Simulation summary

amorphous InGaZnO_x (In/Ga/Zn molar ratio 2/1/1), Zn atom (bonded to 4 O; 3.45 Å from the defect) at interstitial H (charge -1; as H on metal; nearest metals In at 1.8 Å, Ga at 2.4 Å, In at 2.6 Å, In at 3.2 Å and Zn at 3.4 Å) / LAK on r²SCAN geometries (remark: such values missed their lab check; a learned potential made the glass; usually not the lowest form at this charge; includes a lasting rearrangement of the glass) / ⁶⁷Zn NMR quadrupolar coupling parameter C_Q -27.6 MHz